Computed values

La$_2$PtAu (Amm2); r2SCAN; electron-phonon resistivity at 300 K 28 μΩ·cm
NbTiSi (Fmmm); r2SCAN; electron-phonon resistivity at 300 K 32 μΩ·cm
HfB (Cmcm); PBEsol; electron-phonon resistivity at 300 K 19 μΩ·cm
FeB-type TiB; PBEsol; electron-phonon resistivity at 300 K 15 μΩ·cm [measured: resistivity 40 μΩ cm (293 K)]
LaPt (P6$_3$/mmc); r2SCAN; electron-phonon resistivity at 300 K 19 μΩ·cm
AgCu$_3$Al$_2$ (P3m1); PBEsol; electron-phonon resistivity at 300 K 7 μΩ·cm
Ti$_4$WIn$_3$ (P4/mmm); r2SCAN; electron-phonon resistivity at 300 K 86 μΩ·cm
AuPdIn (C2/m); r2SCAN; electron-phonon resistivity at 300 K 13 μΩ·cm
VNiSi (Imma); r2SCAN; electron-phonon resistivity at 300 K 36 μΩ·cm
Ir$_2$PtCuAl$_4$ (C222); PBEsol; electron-phonon resistivity at 300 K 17 μΩ·cm
NiCo$_2$Si$_2$ (P3m1), fixed NiCo$_2$Ge$_2$ cell; PBEsol; electron-phonon resistivity at 300 K 21 μΩ·cm
LaMgPd$_2$Zn (I$\bar{4}$m2), fixed SrMgPd$_2$Zn cell; PBEsol; electron-phonon resistivity at 300 K 19 μΩ·cm
NbW$_2$MoB$_4$ (Amm2); PBEsol; electron-phonon resistivity at 300 K 14 μΩ·cm
SrNiGe (P4/nmm); PBEsol; electron-phonon resistivity at 300 K 49 μΩ·cm
Zr4N3 (Cmmm); r2SCAN; electron-phonon resistivity at 300 K 30 μΩ·cm
YLaRu$_2$Sn$_2$ (P4mm), fixed CaLaRu$_2$Sn$_2$ cell; PBEsol; electron-phonon resistivity at 300 K 64 μΩ·cm
BaNiCuSi (P$\bar{6}$m2); PBEsol; electron-phonon resistivity at 300 K 22 μΩ·cm
SnCoGe (F$\bar{4}$3m); PBEsol; electron-phonon resistivity at 300 K 20 μΩ·cm
CaAg$_4$Zn$_2$ (I4/mmm); r2SCAN; electron-phonon resistivity at 300 K 12 μΩ·cm
Hf2Sn (I4/mcm), on the lattice of Hf2Ge; r2SCAN; electron-phonon resistivity at 300 K 19 μΩ·cm
MoCu (Amm2); r2SCAN; electron-phonon resistivity at 300 K 65 μΩ·cm
Sc$_3$PdNi$_2$ (P4/mmm); r2SCAN; electron-phonon resistivity at 300 K 11 μΩ·cm
YScPt$_4$Al$_2$ (P$\bar{6}$m2); PBEsol; electron-phonon resistivity at 300 K 19 μΩ·cm
MoIrGe (F$\bar{4}$3m); PBEsol; electron-phonon resistivity at 300 K 29 μΩ·cm